Computed values

DFT (r2SCAN) predicts that rhombohedral Pt2PdTe3Se3 (space group R3) has a density of states within about 0.4 eV of the Fermi energy of 0.361 states/eV per atom.

DFT (r2SCAN) gives monoclinic Nb2HfC2 (space group C2/m) a density of states within about 0.4 eV of the Fermi energy of 0.313 states/eV per atom.

DFT-LDA predicts that NiAuSn4 (space group P4/mmm) has a density of states within about 0.4 eV of the Fermi energy of 0.487 states/eV per atom.

WC predicts that orthorhombic Pt2B (space group Pnnm) has a density of states within about 0.4 eV of the Fermi energy of 0.313 states/eV per atom.

DFT-LDA gives orthorhombic Pd4NbTi (space group Cmmm) a density of states within about 0.4 eV of the Fermi energy of 0.576 states/eV per atom.

DFT (PBEsol) gives monoclinic Ca4TeSIBr (space group P2/m) a density of states within about 0.4 eV of the Fermi energy of 0.480 states/eV per atom, an isotropic shear modulus μ (Hill approximation) of 19.94 GPa, a VRH-averaged elastic modulus E of 50.28 GPa, a highest zone-center phonon frequency of the computed cell of 259.6 1/cm, a mixing energy relative to Ca4TeSI2 and Ca4TeSBr2 in the P2/m structure of 21.46 meV per atom and a Poisson's ratio from the Hill-averaged bulk and shear moduli of 0.261.

HSEsol gives Sr4IrAu (space group P4/mmm) a density of states within about 0.4 eV of the Fermi energy of 0.261 states/eV per atom.

TASK gives Ca3La3Al2GaSi3 (space group C2) a density of states within about 0.4 eV of the Fermi energy of 0.388 states/eV per atom.